Compound  System  Functional  Remark  Harmonic wavenumber of the band's lowest mode [cm-1]  Harmonic wavenumber of the band's highest mode [cm-1]  Harmonic wavenumber (as seen by a field normal to the surface) [cm-1]  Harmonic wavenumber (as seen by a field parallel to the surface) [cm-1]
hydroxylated α-cristobalite SiO₂(101) (single silanols, 4.9 OH/nm²)  band of the rock of CH3 bonded to Si (the highest in wavenumber of 3 such; 3 modes per cell) at the reacting site before the step O-SiMe3* + MgCp2 → O-Mg(C5H5)* + Si(C5H5)Me3 (earlier: SiMe3(NMe2) binds at O-H and loses NMe2 as HNMe2), cell area 1.6 nm²  r²SCAN+rVV10  such values missed their lab check in r2SCAN+rVV10  852  876  875  855